Calculated properties

monoclinic lanthanum tantalate by HSE06 hybrid DFT -> calculated band-gap energy 5.1 eV
orthorhombic CsSrBr₃ (cesium strontium bromide) in Pnma by HSE06 hybrid DFT -> calculated band-gap energy 5.8 eV
orthorhombic AgSbSiO₅ in Pnna by HSE06 hybrid DFT -> calculated band-gap energy 3.6 eV
cubic Rb(As₄O₆)(BF₄) in F4̄3m by DD-RSH-CAM with spin-orbit coupling -> calculated band-gap energy 7.4 eV